Calculated properties

densified amorphous SiO2 network, reaction Si-O + HF → Si-F + H-O of one molecule with one Si-O bond, for one 1.64 Å Si–O bond selected for low product energy, attacked Si coordinated by 4 O, leaving O by 2 Si, Si–O–Si angle 123° by PBE0-D3(BJ) on r²SCAN+rVV10 geometries (remark: the same calculation in r2SCAN+rVV10 missed its lab check on reaction energies; the glass is a bond-switching model) → energy of the product minus that of the free molecule plus the empty glass -1.13 eV
O2_S in free-standing monolayer 1T-ZrS2 by rev-vdW-DF2 (remark: the same atoms are lower as another defect; not checked against measurements) → E_f(q=0), references O2 gas and α-S -3.94 eV
SiH3SiH2 adsorbed on Ni/Si-terminated NiSi(111) precovered with 2.6 Si per nm², 1.16 nm² cell by optB88-vdW//rev-vdW-DF2 (remark: the same calculation in rev-vdW-DF2 missed its lab check on clean surfaces) → E_form using SiH4 gas and H2 gas as references -0.74 eV, weakening of adsorption relative to the clean surface (positive if weaker) 0.26 eV
the reaction Ti(NH3)Br3* → TiBr3* + NH3* on N/Ti-terminated TiN(100) by rev-vdW-DF2 → transition-state Ti–N bond length for the bond being broken 3.66 angstrom, imaginary frequency of the transition state (magnitude, rigid slab) 25 1/cm, Q_ads^TS (Bader, net) -0.42 e, change in forward activation energy on including zero-point energy 0.00 eV